Simulation summary

At the DFT-HSE06 level, the Sn_Hf–Cu_i pair in baddeleyite-type hafnium oxide (charge +2, spin 1/2, about C1 symmetry, nucleus: Cu with 4 O at 1.90 to 1.93 Å, 1 Sn at 2.53 Å and 1 Hf at 2.56 Å, part of the defect and with the most spin) shows a net spin on the atom (in its Voronoi cell) of 0.647 electrons, a net p spin on the atom (in its PAW sphere) of -0.006 electrons and a net d spin on the atom (in its PAW sphere) of 0.667 electrons.
At the PBEsol on HSE06 geometries level, the N_O–Si_Hf pair in HZO (HfZrO4) (Pc) (polar orthorhombic phase, Hf and Zr in alternate (001) planes, charge +2, spin 1/2, on the O site with 2 Hf and 2 Zr at a mean 2.19 Å, about C1 symmetry, nucleus: Hf with 7 O at 2.09 to 2.24 Å, 3.5 Å from the atom with the most spin) shows a net spin on the atom (in its Voronoi cell) of 0.004 electrons.